Simulation summary

crystal	case	theory	remark	result
low-cristobalite SiO₂(101) (single-silanol coverage: 4.9 nm⁻²)	band of the O-H stretch of weakly hydrogen-bonded OH bonded to Hf and Si (one mode per cell) at the reacting site after the step Hf-O-H* + HfCl4 → Hf-O-HfCl3* + HCl (earlier: HfCl4 binds at O-H and loses Cl as HCl, then H2O replaces the grafted group's Cl with OH, releasing HCl (three times)), 1.6 nm² cell	PBEsol	the product may have lower forms	avg. bond length (stretching bonds) 0.990 Å
AlN(10-10), with one NH2 on each top Al and one H on each top N	band of the symmetric C-H stretch of CH3 bonded to N (5 modes per cell) at the reacting site after the step N-H* + Hf(NMe2)4 → N-Hf(NMe2)3* + HNMe2, 0.9 nm² cell	r2SCAN+rVV10	the product may have lower forms	avg. bond length (stretching bonds) 1.104 Å
Si(111) with a full monolayer of H in on-top sites	band of the antisymmetric Hf-N stretch of N bonded to two C and Hf (mixed with the rock of CH3 bonded to C; skeletal bend at N bonded to two C and Hf; one mode per cell) at the reacting site after the step Si-H* + Hf(NEtMe)4 → Si-Hf(NEtMe)3* + HNEtMe, 1.2 nm² cell	r2SCAN+rVV10	the product may have lower forms	avg. bond length (stretching bonds) 2.011 Å; longitudinal interatomic force constant (Cartesian IFC) of the bond 19.7 eV/Å²; relative contribution of the named vibration to the band 32 %
(111) surface of germanium covered by hydrogen atoms	band of the Ge-H stretch of GeH bonded to three Ge (one mode per cell) at the reacting site before the step GeH3(g) + H* → GeH4(g) (at a surface Ge atom), 1.2 nm² cell	r2SCAN+rVV10	-	avg. bond length (stretching bonds) 1.545 Å; longitudinal interatomic force constant (Cartesian IFC) of the bond 14.6 eV/Å²
β-Si₃N₄(0001) covered with NH₂ (6.0 nm⁻²) and NH (6.0 nm⁻²)	band of the N-H stretch of weakly hydrogen-bonded NH bonded to two Si (one mode per cell) at the reacting site before the step N-MoF5* + N2H4 → N-MoF4(NHNH2)* + HF (earlier: MoF6 binds at N-H and loses F as HF; one surface proton had also moved), 1.5 nm² cell	r2SCAN+rVV10	-	avg. bond length (stretching bonds) 1.023 Å; longitudinal interatomic force constant (Cartesian IFC) of the bond 37.3 eV/Å²; d(H···N) 2.21 Å
hydroxylated α-Al2O3(0001), with 15.3 bridging OH per nm²	band of the O-H stretch of OH bonded to two Al (the higher in wavenumber of 2 such; one mode per cell) at the reacting site before the step O-H* + SiH3(NSi2H6) → O-SiH3* + disilazane, 1.4 nm² cell	r2SCAN+rVV10	-	avg. bond length (stretching bonds) 0.957 Å; longitudinal interatomic force constant (Cartesian IFC) of the bond 51.1 eV/Å²
hydroxylated monoclinic HfO2(-111), with 2.3 terminal OH and 2.3 bridging OH per nm²	band of the symmetric C-H stretch of CH3 bonded to O (3 modes per cell) at the reacting site after the step O-H* + Hf(OMe)4 → O-Hf(OMe)3* + MeOH, 1.3 nm² cell	r2SCAN+rVV10	the product may have lower forms	avg. bond length (stretching bonds) 1.095 Å; longitudinal interatomic force constant (Cartesian IFC) of the bond 29.3 eV/Å²